TiCuAl4 (Amm2, no. 38) by PBE => atomic volume 15 Å³/atom
TlNaCl2 (R-3m, no. 166), on the lattice of KNaCl2 by HSE06@PBE => computed minimum direct band gap 4.293 eV
WMoGe2Si2 (Cmmm), +1.5% shear strain between [100] and [010] by PBE => mean nearest-neighbour (NN) spacing 2.639 Å, minimum first-shell distance around Mo 2.649 Å, maximum first-shell Mo–neighbour separation r_max 2.740 Å
AlSb by PBE => incompressibility 49 GPa [experiment: bulk modulus = 58.1 GPa]
KNaSe (Pnma) by HSE06@PBE => computed minimum direct band gap 3.064 eV
TiSe2, 2D slab by LDA => vacuum work function 5.7 eV
L12 Zr3Al by PBEsol+SOC => density of states within about 0.2 eV of the Fermi energy 0.754 states/eV per atom, ⟨vF⟩ 3.227 10⁵ m/s
AlBNAs (Pmm2, no. 25) by PET-OMat-S (machine-learned potential) => arithmetic mean of the Voigt and Reuss shear moduli 49.44 GPa, Hill Young's modulus EH 130.2 GPa, polycrystalline Poisson's ratio ν (Hill average) 0.317, polycrystalline longitudinal elastic wave velocity vl 6.617 km s⁻¹, isotropic aggregate VS 3.427 km s⁻¹, θD^el 492.1 K
In2Ga2As3Sb (Pm, no. 6), +1% biaxial strain in the (001) plane by PET-MAD-S 1.6 (machine-learned potential) => energy relative to the unstrained structure 1.791 meV/atom, average in-plane normal stress (+ tensile, − compressive) 1.058 GPa
CoPt3Ni2Cu6 (Pmm2, no. 25), +2.4% biaxial strain in the (100) plane, other dimensions held by PBEsol (remark: doubtful) => energy relative to the unstrained structure 18.00 meV/atom
hexagonal La2O3, +1% uniaxial strain along [1-100] by r²SCAN+D3(BJ)-ATM => computed minimum direct band gap 4.345 eV [experiment: La2O3 (C-form, Ia-3): optical gap = 5.6 eV (film, onset of strong absorption, UV absorption edge)]
AlB3As4 (Imm2, no. 44), at 4.5 GPa by rev-vdW-DF2 => atomic volume 15 Å³/atom